Computed values

La3Pt8 in P-4m2; DFT (r2SCAN); calculated density: 14.18 g cm⁻³; energy relative to competing phases: 12 meV per atom; atomization energy per atom: 6.27 eV per atom; electronic density of states at the Fermi level N(EF): 0.81 per eV per atom
AlI2Br in Cmc21; r2SCAN+rVV10; calculated density: 3.86 g cm⁻³; energy relative to competing phases: 41 meV per atom; atomization energy per atom: 2.90 eV per atom